Crystal & Symmetry & System & Method & Remark & Result \\
\hline
free-standing α-Al$_{2}$O$_{3}$(0001) thin film (corundum, R$\bar{3}$c, 8 cation layers) & - & 1 adsorbed NH$_{3}$ per face per 20 Å² surface unit cell, indices based on a 4.8 × 4.8 × 13.0 Å unit cell & r2SCAN+rVV10 & not checked against measurements & surface energy (mean of both faces, relative to the crystal and free NH3 at 0 K) 1.03 J/m²; energy relative to the bulk α (corundum, R-3c) phase and free NH3 at 0 K 156.5 meV per cation; energy change from the bare film (per NH3 taken up, negative if favorable) -1.371 eV \\
freestanding ZrO$_{2}$ membrane with (111) faces and 5 cation layers, derived from the monoclinic P21/c polymorph & - & surface loading of 4 H$_{2}$O for every 49 Å² of each face & r2SCAN on r2SCAN+rVV10 geometries & the same calculation in r2SCAN+rVV10 missed its lab check & surface energy (mean of both faces, relative to the crystal and free H2O at 0 K) -0.19 J/m²; energy change from the bare film (per H2O taken up, negative if favorable) -1.183 eV \\
free-standing (101) slab of tetragonal (P42/nmc) Hf$_{0.5}$Zr$_{0.5}$O$_{2}$ with 5 cation layers & - & indices defined for lattice constants 3.6, 3.6, 5.2 Å, hafnium and zirconium occupying alternate planes, double-sided adsorption with 2 H$_{2}$O per side in a 45 Å² cell & one-shot HSE06 on r2SCAN+rVV10 orbitals and geometries & the same calculation in r2SCAN+rVV10 missed its lab check; it may have no barrier to the lower form; only metastable & surface energy (mean of both faces, relative to the crystal and free H2O at 0 K) 0.29 J/m²; energy change from the bare film (per H2O taken up, negative if favorable) -1.252 eV \\
freestanding (101)-oriented rutile TiO$_{2}$ (P42/mnm) film 3 cation layers thick & - & no adsorbates & r2SCAN on r2SCAN+rVV10 geometries & not checked against measurements & surface energy (mean of both faces) 1.38 J/m²; magnitude of the difference between its faces' vacuum levels 0.00 eV \\
a free-standing (010) film of 4 cation layers cut from monoclinic (P21/c) HfO2 & - & bare & LDA on r2SCAN+rVV10 geometries & not checked against measurements; it may have no barrier to the lower form; only metastable & surface energy (mean of both faces) 2.36 J/m²; energy relative to the bulk monoclinic (P21/c) phase 969.1 meV per cation; magnitude of the difference between its faces' vacuum levels 0.01 eV \\
TiSi & Pnma & (110) surface, outer planes as cut: Si/Si/Ti/Ti at depths of 0.0/0.3/0.7/1.2 Å, axes: 6.5 × 3.6 × 5.0 Å & r2SCAN+rVV10//rev-vdW-DF2 & not checked against measurements & surface energy (at mid-range chemical potentials) 2.25 J/m² \\
NiAl & Pm-3m & (3 -1 1) surface, unreconstructed, vicinal to Al-ended (100), third lowest-energy edge termination in PBEsol at midway chemical potentials, whose least coordinated atom is Al with 4 neighbours, with 1 more Al atom per period than the crystal and its terraces would have & RPBE on rescaled PBEsol geometries & not checked against measurements & surface energy (chemical potentials midway between the pure elements' limits) 2.40 J/m² \\
CoSi & P2$_{1}$3 & (100) surface, outer planes as cut: Si/Co/Co/Si at depths of 0.0/0.1/1.3/1.4 Å & rev-vdW-DF2 & not checked against measurements & surface energy 2.77 J/m² \\
a free-standing (110) film of 10 cation layers cut from rock salt (Fm-3m) MgO & - & 2×2 cell, with 2 × (O replaced by NH) on each face per 50 Å² cell & r2SCAN on r2SCAN+rVV10 geometries & not checked against measurements & surface energy (mean of both faces, relative to the crystal and free NH3 and H2O at 0 K) 3.38 J/m²; energy relative to the bulk rock salt (Fm-3m) phase and free NH3 and H2O at 0 K 522.8 meV per cation; energy change from the bare film (per O replaced by NH, taking up NH3 and giving off H2O, negative if favorable) 1.331 eV \\
Ni2Si & Pnma & (111) surface, outer planes as cut: Si/Si/Ni/Ni at depths of 0.0/0.2/0.8/0.9 Å, axes: 5.0 × 3.7 × 7.0 Å & optB88-vdW//rev-vdW-DF2 & not checked against measurements & surface energy (at mid-range chemical potentials) 2.10 J/m² \\